When trimethylaluminium adsorbed on a full inhibitor layer of bis(dimethylamino)dimethylsilane (bound by SiMe2(NMe2)2 + H* → SiC4H12N* + C2H7N; 2.1 per nm²), less one molecule per cell, on a-SiO<sub>2</sub> (4.1 OH/nm²) (1.45 nm² of surface per supercell) is calculated with transition-state theory on r²SCAN+rVV10 (remark: not checked against measurements; one patch of a glass that a learned potential made; the reference layer relaxed to a lower form; the slab has a lower form; with estimated vibrations), the Arrhenius activation energy of molecular desorption (250 °C) is 1.14 eV, the log10 of the prefactor of molecular desorption in s⁻¹ (250 °C) is 17.7, the log10 of the rate constant of molecular desorption in s⁻¹ (150 °C) is 4.1, the log10 of the rate constant of molecular desorption in s⁻¹ (250 °C) is 6.7 and the log10 of the rate constant of molecular desorption in s⁻¹ (350 °C) is 8.5. When the dissociation step *Co(CO)<sub>3</sub> → *Co(CO)<sub>2</sub> + *CO on the (110) facet of CoSi<sub>2</sub> terminated by both Co and Si is calculated with optB88-vdW//rev-vdW-DF2 (remark: this method puts whole depositions too far uphill), the reaction energy (each species adsorbed separately) is -0.36 eV. We ran PBEsol on rescaled r²SCAN geometries on the F-N complex (off-center substitutional F at the Al site, interstitial N) in Al (aluminum) in Fm-3m (pair at 2.46 Å in a cell of 108 lattice sites, bridged by 2 host atoms, 3 Al in the first shell of F, 4 in that of N) (remark: not checked against measurements; takes r2SCAN's k-mesh correction, which is too large for this functional; may include binding to the vacancy beside F; the interaction reaches far, so further shells and periodic images may matter) and found that its binding energy (positive if they attract) is 0.261 eV. We ran PBEsol on the polar Pca2₁ phase of HfO<sub>2</sub> with 6.25 cat.% Sm and compensating vacancies on 1.56% of O sites (cell and ions relaxed to zero stress, single Hf<sub>30</sub>Sm<sub>2</sub>O<sub>63</sub> SQS cell, single-domain state, 1 along the long axis, 3 along P measured from the fluorite phase) (remark: not checked against measurements) and found that its piezoelectric constant d33 is -2.4 pm/V, its piezoelectric constant d31 is -2.3 pm/V, its piezoelectric constant d32 is -2.1 pm/V, its piezoelectric constant d15 is -2.8 pm/V, its piezoelectric constant d24 is 7.6 pm/V and its piezoelectric constant d33,f of a clamped film (along c) is -3.79 pm/V. We ran HSE06-D3//r²SCAN+rVV10 on SiMeCl3 adsorbed on hydroxylated monoclinic ZrO2(-111), with 4.5 bridging OH per nm² (coverage 0.75 per nm², intact) (remark: not checked against measurements; partly dissociated, with a bond stretched by over 18%; at best metastable, as a reacted form is lower in r2SCAN+rVV10; a bond of the surface opens) and found that its adsorption energy (negative if bound) is -2.11 eV. When O on N's site next to a vacancy of Ga in wurtzite GaN in P63mc (charge 0, spin 1, about Cs symmetry, nucleus: Ga with 4 N at 1.92 to 1.95 Å, 1.92 Å from the atom with the most spin, mean of 2 alike, the lower in isotropic coupling's size of 2 such) is calculated with PBEsol on HSE06 geometries (remark: the ground state is unsure), the quadrupole coupling eQVzz/h of ⁶⁹Ga is 10.2 MHz and the net spin on the atom (in its Voronoi cell) is -0.001 electrons. When (Sc, Nb)-codoped t-ZrO<sub>2</sub> (P42/nmc) with dopants on 12.5% and 12.5% of cation sites, respectively (relaxed lattice parameters and positions (zero stress), one Zr<sub>24</sub>Sc<sub>4</sub>Nb<sub>4</sub>O<sub>64</sub> SQS, no configurational averaging) is calculated with LDA (remark: the same calculation in r2SCAN+rVV10 missed its lab check), the energy relative to the polar Pca21 phase is 11.5 meV per formula unit. We ran r²SCAN+rVV10 on the etch step *Mo + *F → MoF(g) (the Mo is an adatom, and takes F from the terrace) on Mo(110) + 0.9 F nm⁻² (terrace) (periodic surface cell, 1.12 nm² in area) (remark: not checked against measurements) and found that its reaction energy (to the adsorbed products, before desorption) is 0.19 eV and its reaction energy (to the adsorbed product in its lowest form found) is -0.12 eV. When H replacing N in alpha-silicon nitride in P31c (2a site, CN = 3 (Si), d<sub>avg</sub> = 1.73 Å) is calculated with r²SCAN with HSE06 band edges (remark: the host's gap may be too narrow), the transition level above valence band (+2/0) is 1.73 eV and the transition level below conduction band (+2/0) is 4.40 eV. When slip by 1/3[1-100] on (0001) in Os in P63/mmc (under 2% compressive biaxial strain in the plane) is calculated with PBEsol on r²SCAN geometries (remark: not checked against measurements), the unstable stacking fault energy (relaxed only along the normal) is 1310 mJ/m² and the fault energy after the whole slip (relaxed only along the normal) is 697 mJ/m². We ran HSE06 ΔSCF on a Ga atom (bonded to 6 O at 1.82 to 2.18 Å; 2.2 Å into the β-Ga2O3 from the interface) in a stack of amorphous SiO2 on β-Ga2O3(010) (remark: atoms' shifts narrowly missed their lab check; one small model of the interface) and found that its core-level Ga 2p binding-energy shift (relative to the mean line inside the β-Ga2O3) is 0.11 eV. We ran ωB97M-V/C-PCM//B3LYP-D4 on the aqueous oxidation of the Si-Si bond of SiH(OH)-SiH2 in the ring SiH(OH)(SiH2)4 (a cluster model of amorphous silicon) by H2O2 (1 M etchant, +3 explicit H2O, multi-step oxidation) (remark: this method missed its lab check) and found that its Gibbs energy barrier at 25 °C (largest rise from the reactants or any minimum reached first) is 85.0 kJ/mol and its log10 of the Eyring rate per bond in s⁻¹ (25 °C, 1 mol/L of etchant) is -2.1. We ran rev-vdW-DF2//r²SCAN+rVV10 on the etch step (*Si)SiH3 + H(g) → *Si• + SiH4(g) (H• breaking the last Si-Si back bond) on Si(111), with one H on each top Si atom (1.15 nm² cell) (remark: not checked against measurements) and found that its reaction energy (from the separated reactants to the separated products) is -1.01 eV, its reaction energy (from the separated reactants to the adsorbed products, before desorption) is -1.24 eV and its desorption energy of the gaseous product is 0.22 eV. We ran r²SCAN on an O atom (bonded to 3 In and 1 Zn; 3.34 Å from the defect) at an O vacancy (charge 0; the missing O was bonded to 1 In, 1 Ga and 1 Zn; nearest metals Ga at 1.7 Å, Zn at 1.8 Å, In at 2.4 Å, Zn at 3.2 Å and In at 3.4 Å) in InGaZnO<sub>4</sub> in the amorphous state (remark: not checked against measurements; a learned potential made the glass; with the core hole its sign may differ) and found that its initial-state O 1s binding-energy shift (relative to its element's mean in the defect-free film) is -0.14 eV and its initial-state O 1s binding-energy shift (relative to the same atom without the defect) is 0.06 eV. We ran CCSD(T)//ωB97X-D3(BJ) on the dissociation of AlBr<sub>2</sub>I into AlBrI and Br in the gas phase (remark: not checked against measurements) and found that its bond dissociation energy at 0 K is 4.16 eV. When 3C-SiC (F-43m) with As on 6.25% of the Si sites (3.0×10²¹ cm⁻³) (periodic array of neutral dopants, at the undoped r2SCAN lattice, no spin-orbit coupling) is calculated with LAK on r²SCAN geometries (remark: not checked against measurements), the number of free electrons per dopant is 1. When the gas-phase protolysis MoO2Cl2 + (CH3)3CNH2 → MoO2((CH3)3CNH)Cl + HCl is calculated with r²SCAN-D4//ωB97X-D3(BJ) (remark: the same calculation in ωB97M-V missed its lab check on transition metals' reaction enthalpies), the reaction enthalpy at 298 K is 17.7 kJ/mol. We ran PBEsol (partly with r²SCAN force constants) + T-matrix and Boltzmann transport on H replacing As in zincblende gallium arsenide in F-43m (defect charge -2, off-center H resembling an interstitial next to a vacancy, scattering by free carriers excluded, 1e20 defects per cm³) (remark: the same calculation in r2SCAN missed its lab check on dopants that give free carriers; the defect's scattering is probably a little low; may not be converged in the phonon mesh; from a small supercell, whose images affect the defect strongly; rough, as an atom is too loosely held to be harmonic; rough, as it relaxed to another structure than r2SCAN's; that move may be an artifact of one k-point; rough, as its distortion may be an artifact of one k-point) and found that its lattice thermal conductivity at 200 K is 11.8 W/(m K), its lattice thermal conductivity at 400 K is 8.43 W/(m K) and its lattice thermal conductivity at 600 K is 6.62 W/(m K). We ran transition-state theory on optB88-vdW//r²SCAN+rVV10 on tetrakis(dimethylamido)hafnium adsorbed on a full inhibitor layer of butanal (bound by butanal → C4H7O* + ½ H2; 5.6 per nm²), less one molecule per cell, on bare TiN(100) (1.78 nm² cell, gas at 10 Pa) (remark: not checked against measurements; with estimated vibrations) and found that its log10 of the equilibrium fractional coverage by the intact molecule, ignoring reactions (250 °C) is -6.1. When gaseous Cr(CO)4 (name: tetracarbonylchromium) is calculated with B2GP-PLYP-D3(BJ)//ωB97X-D3(BJ) (remark: not checked against measurements; spin-contaminated), the vertical electron affinity is 0.92 eV, the adiabatic electron affinity is 1.73 eV and the anion vertical detachment energy is 1.92 eV. When H2 adsorbed on bare Ru(0001) (coverage 0.99 per nm², intact) is calculated with r²SCAN+rVV10 (remark: this method missed its lab check; partly dissociated, with a bond stretched by over 18%; at best metastable, as a reacted form is lower in r2SCAN+rVV10), the adsorption energy (negative if bound) is -0.68 eV. When a C atom (bonded to 3 H and N; one of 4 alike) of intact adsorbed SiMe2(NMe2)2 on amorphous HfO2 with 6.7 OH per nm² (coverage 0.84 per nm²) is calculated with PBEsol ΔSCF on r²SCAN+rVV10 geometries (remark: not checked against measurements; one small patch, and a learned potential made the glass), the core-level C 1s binding-energy shift (relative to C bonded to 3 H and N in gaseous SiMe2(NMe2)2) is -1.15 eV. We ran r²SCAN on an O atom (bonded to 1 In, 1 Ga and 1 Zn; 3.77 Å from the defect) at an O vacancy (charge 0; the missing O was bonded to 2 In and 1 Ga; nearest metals In at 2.2 Å, In at 2.3 Å, Ga at 2.9 Å, In at 3.0 Å and Zn at 3.4 Å) in a-In–Ga–Zn–O with cation ratio In:Ga:Zn = 2:3:1 (remark: such values missed their lab check; a learned potential made the glass; it may ionize in a larger cell) and found that its quadrupole coupling C_Q of ¹⁷O is 6.19 MHz and its field-gradient asymmetry η is 0.48. When an In atom (bonded to 5 O; 3.95 Å from the defect) at interstitial H (charge -1; as a hydroxyl; nearest metals Zn at 2.5 Å, Zn at 2.6 Å, Zn at 2.7 Å, In at 2.8 Å and Zn at 3.0 Å) in amorphous In-Zn oxide (In:Zn = 1:1) is calculated with HSE06 on r²SCAN geometries (remark: such values missed their lab check, which had only other elements; a learned potential made the glass; it may ionize in a larger cell; metals trap two of the electrons, and in HSE06 such forms are almost never as stable as charge +1; includes a lasting rearrangement of the glass), the quadrupole coupling C_Q of ¹¹⁵In is -213 MHz. We ran rev-vdW-DF2 on a vacancy of W in free-standing monolayer WSe2 (2H) under 2% biaxial tension (remark: not checked against measurements) and found that its formation energy when neutral (from bcc W) is 4.91 eV, its formation energy when neutral (W-rich) is 4.91 eV and its formation energy when neutral (Se-rich) is 3.46 eV. We ran ωB97M-V//ωB97X-D3(BJ) on gaseous In(NiPr2) (name: (diisopropylamido)indium) (remark: not checked against measurements) and found that its adiabatic electron affinity is 0.05 eV. When scission of chemisorbed Ir(CO) into adsorbed Ir and adsorbed CO on Al/Ir-terminated IrAl(110) is calculated with optB88-vdW//rev-vdW-DF2 (remark: the same calculation in rev-vdW-DF2 missed its lab check), the activation barrier from the adsorbed reactant is 0.73 eV. We ran RPBE on rescaled r²SCAN geometries on a suspended 1.29 nm diameter [110]-oriented nanowire of NbAs (niobium arsenide) in I4<sub>1</sub>md (Nb<sub>18</sub>As<sub>18</sub> per period, 36 atoms in total) (remark: this method missed its lab check on elements' work functions; partly reconstructed from the ideal cut) and found that its work function is 4.32 eV. We ran transition-state theory on rev-vdW-DF2//r²SCAN+rVV10 on the reaction Ru(EtCp)2 → C14H17Ru* + H* (by C-H scission; Ru(EtCp)2 = bis(ethylcyclopentadienyl)ruthenium) at a full inhibitor layer of hexanethiol (bound by HexSH → C6H13S* + ½ H2; 6.1 per nm²) on bare Cu(111) (1.48 nm² cell, gas at 10 Pa) (remark: not checked against measurements; a surface atom is drawn up, over an unknown barrier; from a constrained structure, not a true saddle; the final products' energy is unknown; with estimated vibrations) and found that its log10 of the net rate per site in s⁻¹, ignoring competing reactions (150 °C) is -66.5, its log10 of the net rate per site in s⁻¹, ignoring competing reactions (250 °C) is -53.9 and its log10 of the net rate per site in s⁻¹, ignoring competing reactions (350 °C) is -45.3. We ran HSE06 on near-interfacial oxygen vacancy in the SiO<sub>2</sub>/GaN(1-100) system (z = 2.2 Å into a-SiO<sub>2</sub> (z = 0 at interface 2), bonding neighbors: 2 Si) (remark: one site in one model) and found that its net spin moment (charge state 0) is 0.00 μB and its shortest distance across the vacancy, Si-Si (charge state 0) is 2.37 Å. We ran r²SCAN+rVV10 + harmonic transition-state theory on rescaled rev-vdW-DF2 geometries and vibrations on outward diffusion of O at the Ru/Si-terminated CsCl-type RuSi(110) surface (O_sub → O_ads at 1.4 atoms nm⁻², minimum-energy sites, subsurface site taken within the first 2.15 Å) (remark: not checked against measurements) and found that its log10 of the rate constant in s⁻¹ (200 °C) is 11.5, its log10 of the rate constant in s⁻¹ (300 °C) is 11.7 and its log10 of the rate constant in s⁻¹ (400 °C) is 11.9. When a Zn atom (bonded to 4 O at 1.93 to 2.07 Å) in amorphous In-Ga-Zn oxide (In:Ga:Zn = 2:1:1) (defect-free, quenched sample 6) is calculated with r²SCAN (remark: such values missed their lab check; a learned potential made the glass), the quadrupole coupling C_Q of ⁶⁷Zn is -15.8 MHz and the field-gradient asymmetry η is 0.89.